At the vdW-DF-cx level, TiTaNi$_{2}$Si$_{4}$ (titanium tantalum nickel silicide) in P2/m shows a density of states within about 0.2 eV of the Fermi level of 0.523 states/eV per atom. At the DFT-PBEsol level, FeRh2Pd in P4mm shows a density of states within about 0.2 eV of the Fermi level of 1.452 states/eV per atom, a mean Fermi velocity of 2.653 10⁵ m/s, a spin polarisation near the Fermi level of -6.20 % and a largest spin moment on one atom of 2.920 μB. According to DFT-r2SCAN, WN in F-43m has a density of states within about 0.2 eV of the Fermi level of 0.927 states/eV per atom and a mean Fermi velocity of 4.684 10⁵ m/s. According to r2SCAN+SOC, Pb3SiGe4 in P-43m (on the lattice of Sn3SiGe4) has a density of states within about 0.2 eV of the Fermi level of 0.066 states/eV per atom. According to AM05, intermetallic Hf$_{2}$Ti$_{7}$ in Amm2 (uniaxial strain ∥ [100]: +3%, transverse dimensions constant) has a density of states within about 0.2 eV of the Fermi level of 0.984 states/eV per atom, an energy relative to the unstrained cell of 11.31 meV/atom and a uniaxial stress, positive in tension of 6.851 GPa. At the DFT-PBE level, WMo$_{4}$As$_{4}$P in Cm shows a density of states within about 0.2 eV of the Fermi level of 0.446 states/eV per atom. At the SCAN level, CoNi3Ge2Si2 in P4mm (+0.8% uniaxial strain along [001]) shows a density of states within about 0.2 eV of the Fermi level of 0.192 states/eV per atom. In experiments on Fe3Ga (Fm-3m), the ordered moment is 2.18 μB (for Fe, 298 K, site D). At the MS2 level, D03 Fe$_{3}$Ga in Fm$\bar{3}$m shows a density of states within about 0.2 eV of the Fermi level of 1.040 states/eV per atom, a mean Fermi velocity of 2.655 10⁵ m/s, a spin polarisation near the Fermi level of -58.71 % and a largest spin moment on one atom of 2.425 μB. According to rev-vdW-DF2, delta-niobium mononitride (P = 2.5 GPa) (remark: doubtful) has a density of states within about 0.2 eV of the Fermi level of 0.454 states/eV per atom. At the r2SCAN+rVV10 level, CoPd$_{2}$NiGe$_{4}$ (cobalt palladium nickel germanide) in Pm shows a density of states within about 0.2 eV of the Fermi level of 0.311 states/eV per atom. According to DFT-r2SCAN, cobalt aluminide in P2/m has a density of states within about 0.2 eV of the Fermi level of 0.344 states/eV per atom, a spin polarisation near the Fermi level of 6.41 % and a largest spin moment on one atom of 1.326 μB. According to vdW-DF-C09, Ga$_{2}$B$_{2}$N$_{3}$As in Pmm2 has a density of states within about 0.2 eV of the Fermi level of 0.172 states/eV per atom. According to DFT-r2SCAN, Si$_{4}$GeSn$_{3}$ in P2 (-3% biaxial (001) strain at constant perpendicular cell length) has a density of states within about 0.2 eV of the Fermi level of 0.020 states/eV per atom, an energy relative to the unstrained cell of 24.21 meV/atom and a mean in-plane stress, positive in tension of -5.413 GPa. According to PBEsol+D3(BJ), Cu$_{2}$SeBr$_{2}$ in Pmmm (P = 4 GPa) has a density of states within about 0.2 eV of the Fermi level of 0.781 states/eV per atom. According to DFT-r2SCAN, ZrWC in P3m1 (-2.25% biaxial strain in the (11-20) plane, other dimensions held) has a density of states within about 0.2 eV of the Fermi level of 0.366 states/eV per atom, a mean Fermi velocity of 2.383 10⁵ m/s, an energy relative to the unstrained cell of 27.43 meV/atom and a mean in-plane stress, positive in tension of -14.05 GPa. According to DFT-r2SCAN, intermetallic YGa$_{2}$ in P6/mmm (-3% uniaxial deformation along [0001]) has a density of states within about 0.2 eV of the Fermi level of 0.379 states/eV per atom and a mean Fermi velocity of 6.739 10⁵ m/s. According to DFT-PBE, CrWB$_{2}$ (chromium tungsten boride) in Amm2 has a density of states within about 0.2 eV of the Fermi level of 0.587 states/eV per atom and a mean Fermi velocity of 4.063 10⁵ m/s. At the DFT-PBE level, intermetallic ScAg$_{2}$ in I4/mmm shows a density of states within about 0.2 eV of the Fermi level of 0.425 states/eV per atom. According to RPBE, chromium mononitride in P6$_{3}$/mmc has a density of states within about 0.2 eV of the Fermi level of 0.775 states/eV per atom. According to DFT-PBEsol, Sn2GeSi in P3m1 (+2% uniaxial strain along [0001]) has a density of states within about 0.2 eV of the Fermi level of 0.264 states/eV per atom. According to SCAN, intermetallic PdNi in P$\bar{6}$m2 (biaxial ε$_{∥}$ = +0.75%, (10$\bar{1}$0) plane) has a density of states within about 0.2 eV of the Fermi level of 1.961 states/eV per atom, a mean Fermi velocity of 2.055 10⁵ m/s, a spin polarisation near the Fermi level of -86.19 % and a largest spin moment on one atom of 0.953 μB. According to optB88-vdW, HfCoGa5 in P4/mmm has a density of states within about 0.2 eV of the Fermi level of 0.386 states/eV per atom. At the DFT-PBE level, cubic perovskite LiWO$_{3}$ in Pm$\bar{3}$m (remark: doubtful) shows a density of states within about 0.2 eV of the Fermi level of 0.201 states/eV per atom. At the vdW-DF-cx level, RuNiSi4 in R-3m shows a density of states within about 0.2 eV of the Fermi level of 0.351 states/eV per atom. At the DFT-PBEsol level, barium disilicide in P6/mmm shows a density of states within about 0.2 eV of the Fermi level of 0.579 states/eV per atom and a mean Fermi velocity of 5.496 10⁵ m/s. At the rev-vdW-DF2 level, GeTa$_{4}$C$_{4}$Sn in P3m1 shows a density of states within about 0.2 eV of the Fermi level of 0.298 states/eV per atom. According to rSCAN, GePbCSn in Pmm2 has a density of states within about 0.2 eV of the Fermi level of 0.240 states/eV per atom and a mean Fermi velocity of 6.841 10⁵ m/s. According to DFT-r2SCAN, HgPSe$_{2}$ in R$\bar{3}$m has a density of states within about 0.2 eV of the Fermi level of 0.473 states/eV per atom and a mean Fermi velocity of 6.819 10⁵ m/s. At the DFT-r2SCAN level, intermetallic Fe$_{5}$Co$_{3}$Pt$_{2}$ in P4/mmm shows a density of states within about 0.2 eV of the Fermi level of 0.479 states/eV per atom, a spin polarisation near the Fermi level of -46.74 % and a largest spin moment on one atom of 3.319 μB. At the revPBE level, selenium in Pbam shows a density of states within about 0.2 eV of the Fermi level of 0.470 states/eV per atom. At the DFT-PBEsol level, RuTiS$_{4}$ (ruthenium titanium sulfide) in Cmmm (P = 5 GPa) shows a density of states within about 0.2 eV of the Fermi level of 0.611 states/eV per atom. At the DFT-r2SCAN level, intermetallic WTi in P2$_{1}$/m shows a density of states within about 0.2 eV of the Fermi level of 1.074 states/eV per atom and a mean Fermi velocity of 3.567 10⁵ m/s.